tetragonal Al₃KP₂S₂ in P4̄m2
functional: r2SCANh
formation energy: -1.1 eV atom⁻¹